DFT results

According to PET-OMat-S (machine-learned potential), Nb2AuC (P63/mmc) has a lowest optical phonon at the zone centre (negative if imaginary) of 52.59 cm⁻¹.
According to r2SCAN meta-GGA, monoclinic K3Na3O2S (Cm) has a calculated band gap of 1.52 eV.
At the r2SCAN meta-GGA level, monoclinic YScSe2O6F2 (Pm) shows a volume of 15.5 Å³ per atom.
At the AM05 level, trigonal Mg3Zn3Se4Te2 (P3m1) shows a hole mass (harmonic mean over directions) of 0.297 m_e.
According to r2SCAN meta-GGA, tetragonal Co4Si (I4/m) (under uniaxial strain of -1% in the [001] direction) has a lowest optical phonon at the zone centre (negative if imaginary) of 181.5 cm⁻¹.
According to GGA-PBEsol, tetragonal MoMgZn2 (P4/mmm) (remark: without LO-TO splitting) has a highest zone-center phonon of 246 cm⁻¹.
According to GFN1-xTB (tight binding), rhombohedral ordered InP0.4As0.6 (R3m) has a volume of 27.4 Å³ per atom.
At the MN15 level, Ag2ZnSnS3Te (Cm) shows a calculated band gap of 2.45 eV.
According to DFT-LDA, La3Y3InGa2Ge3 (C2) (+3% biaxial strain in the (001) plane) has a density of states within about 0.4 eV of the Fermi level of 0.760 states/eV per atom, an energy relative to the unstrained cell of 20.39 meV/atom and a mean in-plane stress, positive in tension of 4.106 GPa.
At the PBEsol+SOC level, tetragonal Ag2CuAl4 (P4/mmm) shows a calculated band gap of 0.00 eV.
According to GGA-PBEsol, CaSn2Se3 (P-3m1) has a formation energy of -0.94 eV per atom.
According to GGA-PBEsol, tetragonal BaCaMg (I4mm) has a formation energy of -0.04 eV per atom.
According to WC, L12 Pt3Sn has a density of states within about 0.2 eV of the Fermi level of 0.313 states/eV per atom and a mean Fermi velocity of 3.053 10⁵ m/s.
At the GW (G₀W₀@HSE06) level, cubic BeZn3S4 (P-43m) shows a calculated smallest direct gap of 4.525 eV.
According to N12, rhombohedral In4GaP2Sb3 (R3m) has a volume of 29.4 Å³ per atom.
At the r2SCAN meta-GGA level, rhombohedral Nb6C3N (R3) shows a phonon-limited resistivity at 300 K of 89.0 μΩ cm.
At the SOGGA level, monoclinic SnGeSi (C2/m) shows a density of states within about 0.2 eV of the Fermi level of 0.036 states/eV per atom.
In experiments on Al0.5In0.5N (alloy, wurtzite, P63mc), the optical gap is 2.56 eV (film, sputtered on sapphire, degenerate n-type 10^20-10^21 cm-3, Burstein-Moss shifted). According to TASK, InAlN2 (P-4m2) (at 3 GPa) has a calculated band gap of 2.19 eV.
At the HSE06 hybrid DFT level, tetragonal Ti2PdRhZn2In2 (P-4m2) shows a density of states within about 0.2 eV of the Fermi level of 0.244 states/eV per atom.
At the PET-OMat-S (machine-learned potential) level, YNiGe2 (R-3m) shows a formation energy of -0.65 eV per atom.
At the HSE06 hybrid DFT level, Sc3GaAl2N6 (P-3m1) shows a calculated smallest direct gap of 3.220 eV.
According to SevenNet-0 (machine-learned potential), Ti4AuAg (Cmmm) has a volume of 17.2 Å³ per atom.
At the r2SCAN meta-GGA level, tetragonal MgAuZn2 (I-4m2) shows a resistivity times mean free path, ρλ (mean over directions) of 10.95 10⁻¹⁶ Ω m², a resistivity times mean free path, ρλ (in the basal plane) of 10.32 10⁻¹⁶ Ω m², a resistivity times mean free path, ρλ (along c) of 12.45 10⁻¹⁶ Ω m², a Poisson's ratio (Hill average) of 0.369, a longitudinal speed of sound in a polycrystal of 3.725 km/s and a transverse speed of sound in a polycrystal of 1.696 km/s.
According to DFT-LDA, tetragonal ScTaGa (P4/nmm) has a volume of 18.3 Å³ per atom.
At the r2SCAN meta-GGA level, monoclinic MgHf2In3 (P2/m) shows a density of states within about 0.4 eV of the Fermi level of 0.358 states/eV per atom.
At the GGA-PBEsol level, HfRuRh2B (P4/mmm) shows a density of states within about 0.2 eV of the Fermi level of 0.570 states/eV per atom, a shear modulus (Hill average) of 129.3 GPa, a Young's modulus (Hill average) of 331.4 GPa, an elastic constant C11 of 488.8 GPa, an elastic constant C12 of 131.1 GPa and an elastic constant C13 of 138.4 GPa.
At the DFT-LDA level, Ta2NbPt (Fm-3m) shows a formation energy of -0.28 eV per atom.
At the MACE-MPA-0 (machine-learned potential) level, cubic CdLu3N (Pm-3m) (remark: without LO-TO splitting) shows a highest zone-center phonon of 324 cm⁻¹.
At the rVV10 level, AsS2 (C2/m) (on the lattice of SbS2) shows a lowest optical phonon at the zone centre (negative if imaginary) of -135.4 cm⁻¹.
According to PET-OMat-S (machine-learned potential), monoclinic FeCo3Ni2 (P2/m) (remark: without LO-TO splitting) has a highest zone-center phonon of 278 cm⁻¹.
At the B1WC level, hexagonal CdPbSSe (P-6m2) (lattice parameters set to MgPbSSe values) shows a calculated smallest direct gap of 1.353 eV.
At the optB88-vdW level, orthorhombic ordered BaSn0.5Ge0.5 (Amm2) (under biaxial strain of +0.75% in the (001) plane) shows a density of states within about 0.2 eV of the Fermi level of 0.394 states/eV per atom, a mean Fermi velocity of 3.437 10⁵ m/s, an energy relative to the unstrained cell of 0.644 meV/atom and a mean in-plane stress, positive in tension of 0.436 GPa.